Simulation summary

r²SCAN+rVV10 gives the etch step CH2F2(g) → CH2F (on 1 O) + F (on 2 Ga), with the surface's O-Ga formed (CH2F2 breaking its C-F bond) on clean β-Ga2O3(010) surface (1.37 nm² cell) (remark: the surface is metastable, as it has a lower form) a scissile F–C bond length in the transition structure of 1.91 Å and a lower bound on the imaginary frequency of the transition state of 313 cm-1.